r²SCAN+rVV10 run on TlI3 (space group P-3c1), (11-21) surface finished: specific surface energy = 0.21 J/m2